Calculated properties

Xe/graphene (single atom, free-standing sheet, C₆-ring vacancy with its 6 edge atoms replaced by O), bound by physisorption / r²SCAN+rVV10 / distance to the membrane center plane 2.46 Å / distance to the defect center projected onto the sheet plane 0.03 Å / atoms-in-molecules (Bader) charge of the xenon atom 0.02 e / minimum Xe(guest)–O(sheet) distance 3.73 Å / largest atomic shift in the 2D host lattice 0.01 Å / net spin magnetisation 0.00 μ_B
one V atom on free-standing monolayer 1H-MoS2 with two neighbouring empty S columns, at the transition state for passing through / r²SCAN+rVV10 / atom-to-midplane distance of the sheet 0.44 Å / electrons lost by V according to Bader charge analysis 0.98 e / μ_V (Hirshfeld) 1.51 μ_B / M_tot 3 μ_B / shortest V-Mo distance 2.17 Å / shortest V-S distance 2.42 Å
W single atom on freestanding graphene with a one-hexagon pore whose 6 edge atoms are singly passivated by F, where the adatom comes to rest / r²SCAN+rVV10 (remark: this method missed its lab check) / atom-to-midplane distance of the sheet 0.98 Å
one Au atom on free-standing monolayer h-BN with an isolated B vacancy, rim-substituted by 3 O atoms, where the adatom comes to rest / r²SCAN+rVV10 (remark: this method missed its lab check) / atom-to-midplane distance of the sheet 2.40 Å
single W atom on suspended 1H-MoS2 monolayer with a 21.8° 5-7 tilt grain boundary having S-S bonds, where the adatom comes to rest / r²SCAN+rVV10 (remark: this method missed its lab check) / atom-to-midplane distance of the sheet 0.00 Å
one Ti atom on free-standing monolayer 1H-MoSe2 with a vacancy of one Mo and all its six Se neighbours, at its deepest site / r²SCAN+rVV10 / atom-to-midplane distance of the sheet 0.00 Å / electrons lost by Ti according to Bader charge analysis 1.45 e / μ_Ti (Hirshfeld) 0.03 μ_B / M_tot 0 μ_B / shortest Ti-Se distance 2.52 Å / shortest Ti-Mo distance 2.77 Å
single Mn atom on free-standing ML 1T-HfS2 with a top-bottom S vacancy pair at the shortest possible separation, at the saddle point for penetration through the sheet / r²SCAN+rVV10 / atom-to-midplane distance of the sheet 0.59 Å / electrons lost by Mn according to Bader charge analysis 0.08 e / shortest Mn-S distance 2.60 Å / shortest Mn-Hf distance 2.65 Å / deformation energy of the sheet 0.44 eV
single Na atom on freestanding monolayer h-BN with a tetravacancy (one N and its three nearest neighbours missing), at the global energy minimum / r²SCAN+rVV10 / atom-to-midplane distance of the sheet 0.19 Å / electrons lost by Na according to Bader charge analysis 0.90 e / μ_Na (Hirshfeld) 0.01 μ_B / M_tot 3 μ_B / shortest Na-N distance 2.46 Å / shortest Na-B distance 2.81 Å
one Ni atom on free-standing monolayer h-BN with an isolated B vacancy, rim-substituted by 3 O atoms, where the adatom comes to rest / r²SCAN+rVV10 (remark: this method missed its lab check) / atom-to-midplane distance of the sheet 1.71 Å
one F atom on free-standing pristine monolayer h-BN, at the transition state for passing through / r²SCAN+rVV10 (remark: bonds of the sheet break open) / distance to the membrane center plane 0.22 Å / atoms-in-molecules (Bader) charge of the fluorine atom -0.85 e / magnetic moment in the PAW sphere of F 0.03 μB / minimum F(guest)–B(sheet) distance 1.30 Å / largest atomic shift in the 2D host lattice 1.92 Å / sheet deformation energy 8.70 eV
one Cs atom on unsupported monolayer h-BN with one missing B atom, where the adatom comes to rest / r²SCAN+rVV10 (remark: this method missed its lab check) / atom-to-midplane distance of the sheet 2.67 Å
single Mo atom on free-standing ML 1T-HfS2 with a top-bottom S vacancy pair at the shortest possible separation, at the saddle point for penetration through the sheet / r²SCAN+rVV10 / atom-to-midplane distance of the sheet 1.08 Å / electrons lost by Mo according to Bader charge analysis -0.28 e / shortest Mo-Hf distance 2.49 Å / shortest Mo-S distance 2.52 Å / deformation energy of the sheet 1.29 eV
one Mn atom on free-standing graphene bearing a double vacancy with 4 rim substitutions alternating between N and O, where the adatom comes to rest / r²SCAN+rVV10 (remark: this method missed its lab check) / atom-to-midplane distance of the sheet 0.71 Å
one Na atom on free-standing monolayer 1T-PtSe2 with two Se vacancies, one in each face and as close as they can be, where it lands / r²SCAN+rVV10 (remark: this method missed its lab check) / atom-to-midplane distance of the sheet 2.28 Å
Pb single atom on pristine 1T-phase SnS2 monolayer, free-standing, at the saddle point for penetration through the sheet / r²SCAN+rVV10 (remark: the highest hop lies on one face, not in the crossing) / atom-to-midplane distance of the sheet 3.23 Å / electrons lost by Pb according to Bader charge analysis 1.00 e / μ_Pb (Hirshfeld) 0.00 μ_B / M_tot 0 μ_B / shortest Pb-S distance 2.60 Å / deformation energy of the sheet 5.16 eV
Au adatom on freestanding pristine 1H-MoS2 monolayer, biaxially stretched by 4%, where the adatom comes to rest / r²SCAN+rVV10 (remark: this method missed its lab check) / atom-to-midplane distance of the sheet 3.79 Å
Al single atom on pristine 1T-phase HfS2 monolayer, free-standing, where the adatom comes to rest / r²SCAN+rVV10 (remark: this method missed its lab check) / atom-to-midplane distance of the sheet 3.08 Å
single Ti atom on freestanding 1H-phase WSe2 monolayer with two Se vacancies on opposite faces at nearest sites, where the adatom comes to rest / r²SCAN+rVV10 (remark: this method missed its lab check) / atom-to-midplane distance of the sheet 1.89 Å
one Ta atom on free-standing monolayer 1H-MoS2 with a 21.8° tilt boundary of pentagons and heptagons, with Mo-Mo bonds, at its deepest site / r²SCAN+rVV10 / atom-to-midplane distance of the sheet 0.00 Å / electrons lost by Ta according to Bader charge analysis 1.51 e / μ_Ta (Hirshfeld) 0.01 μ_B / M_tot 1 μ_B / shortest Ta-S distance 2.50 Å / shortest Ta-Mo distance 2.57 Å
one K atom on defect-free freestanding single-layer 1H-MoTe2, where the adatom comes to rest / r²SCAN+rVV10 (remark: this method missed its lab check) / atom-to-midplane distance of the sheet 4.50 Å
Kr/graphene (single atom, free-standing sheet, C₆-ring vacancy with its 6 edge atoms replaced by N), at the transition state for permeation / r²SCAN+rVV10 / distance to the membrane center plane 0.00 Å / distance to the defect center projected onto the sheet plane 0.00 Å / atoms-in-molecules (Bader) charge of the krypton atom -0.01 e / minimum Kr(guest)–N(sheet) distance 2.87 Å / guest-induced pore widening (mean lateral shift of the nearest atoms away from the guest) 0.04 Å / largest atomic shift in the 2D host lattice 0.04 Å
one Nb atom on free-standing graphene with a four-atom hole (one C and its three neighbours) whose 6 rim atoms each carry one H, where it lands / r²SCAN+rVV10 (remark: this method missed its lab check) / atom-to-midplane distance of the sheet 1.35 Å
single Na atom on suspended 1H-MoS2 monolayer with a 21.8° 5-7 tilt grain boundary having Mo-Mo bonds, where the adatom comes to rest / r²SCAN+rVV10 (remark: this method missed its lab check) / atom-to-midplane distance of the sheet 3.02 Å
single Cr atom on free-standing ML 1T-HfS2 with a top-bottom S vacancy pair at the shortest possible separation, where the adatom comes to rest / r²SCAN+rVV10 (remark: this method missed its lab check) / atom-to-midplane distance of the sheet 1.74 Å